{"compound": "CrMn₆GaN₂", "space_group": "P4/mmm", "method": "r2SCAN", "interband ε2 (3 eV)": 13, "interband ε2 (5 eV)": 7.8}
{"compound": "La₆Cu₂Au", "space_group": "Immm", "method": "r2SCAN", "volume [Å³/atom]": 29}
{"compound": "YNiRh₂", "space_group": "R3̄m", "method": "r2SCAN", "mean Bader charge (Y) [e]": 1.70, "mean Bader charge (Ni) [e]": -0.19, "mean Bader charge (Rh) [e]": -0.76}
{"compound": "CsTbS2", "space_group": "P63/mmc", "method": "r2SCAN+rVV10", "quadrupole coupling size (S) [MHz]": 0.274, "highest NQR line (S) [MHz]": 0.137}
{"compound": "ScAsSe", "space_group": "I4/mmm", "method": "r2SCAN", "remark": "metallic, and in good metals electrons carry most of the heat", "bulk over shear modulus": 1.69, "longitudinal sound speed [km/s]": 5.37, "transverse sound speed [km/s]": 3.09, "mean sound speed [km/s]": 3.43, "Debye temperature [K]": 378, "minimum lattice thermal conductivity [W/(m K)]": 0.88}
{"compound": "La₃Sc₄Ga₄", "space_group": "Immm", "method": "r2SCAN", "electrons per atom (filled shells, La 5d)": 2.2, "band centre from the Fermi level (filled shells, La 5d) [eV]": -1.63, "electrons per atom (filled shells, La 4f)": 0.1, "band centre from the Fermi level (filled shells, La 4f) [eV]": -1.02, "electrons per atom (filled shells, Sc 3d)": 1.7, "band centre from the Fermi level (filled shells, Sc 3d) [eV]": -1.24}
{"compound": "Zn(OH)₂ (zinc dihydroxide)", "space_group": "P2₁2₁2₁", "method": "r2SCAN", "electron density of states mass [m_e]": 0.43, "effective density of conduction states at 300 K [per cm³]": 7.1e+18, "distance to the next conduction band [eV]": 2.84, "hole mass [m_e]": 5.4, "hole density of states mass [m_e]": 5.0, "effective density of valence states at 300 K [per cm³]": 2.8e+20}
{"compound": "FrLiNd2O4", "space_group": "Cmcm", "method": "r2SCAN", "remark": "4f levels left out", "computed band gap [eV]": 3.6}
{"compound": "RbSmSe₂", "space_group": "R3̄m", "method": "r2SCAN+rVV10 shifted to the HSE06 gap", "refractive index at long wavelengths": 2.27, "electronic permittivity": 5.15, "refractive index at 589 nm": 2.42, "birefringence at long wavelengths": 0.116, "birefringence at 589 nm": 0.161, "Abbe number": 11}
{"compound": "YPd2Ge2", "space_group": "P4/nmm", "method": "r2SCAN", "remark": "metallic, and in good metals electrons carry most of the heat", "longitudinal sound speed [km/s]": 4.44, "transverse sound speed [km/s]": 1.77, "mean sound speed [km/s]": 2.00, "Debye temperature [K]": 226, "minimum lattice thermal conductivity [W/(m K)]": 0.64}
{"compound": "Zr₂Ni₂Zn₃", "space_group": "C2/m", "method": "r2SCAN", "resistivity times mean free path along worst axis [×10⁻¹⁶ Ω m²]": 25.8}
{"compound": "HoCuW₂O₈", "space_group": "P2/c", "method": "r2SCAN", "bulk over shear modulus": 2.89, "longitudinal sound speed [km/s]": 4.23, "transverse sound speed [km/s]": 2.06, "mean sound speed [km/s]": 2.31, "Debye temperature [K]": 300, "minimum lattice thermal conductivity [W/(m K)]": 0.88}
{"compound": "BaPtAs", "space_group": "I4₁md", "method": "r2SCAN+rVV10", "unscreened plasma energy of free electrons [eV]": 3.09, "least unscreened plasma energy over polarisations [eV]": 2.48, "lowest plasmon [eV]": 12.54, "plasmonic quality −ε1/ε2 at 633 nm": 0.15, "sunlight absorbed by an opaque piece [%]": 56, "daylight through a 10 nm film [%]": 46}
{"compound": "C₁₅H₁₀ClFO", "space_group": "P1̄", "method": "r2SCAN+rVV10", "electron density of states mass [m_e]": 6.2, "effective density of conduction states at 300 K [per cm³]": 3.9e+20, "distance to the next conduction band [eV]": 0.38, "hole mass [m_e]": 5.3, "hole density of states mass [m_e]": 4.6, "effective density of valence states at 300 K [per cm³]": 2.5e+20}
{"compound": "BaCu₂(TeO₃)₂Cl₂", "space_group": "P2₁", "method": "r2SCAN+U", "magnetic moment [μB/atom]": 0.0}
{"compound": "C3H14N2O11S2U", "space_group": "P2/c", "method": "r2SCAN+rVV10", "electrons per atom (filled shells, N 2p)": 4.0, "band centre from the valence band top (filled shells, N 2p) [eV]": -6.82, "electrons per atom (filled shells, H 1s)": 0.6, "band centre from the valence band top (filled shells, H 1s) [eV]": -5.71, "electrons per atom (filled shells, U 6d)": 1.7, "band centre from the valence band top (filled shells, U 6d) [eV]": -3.56}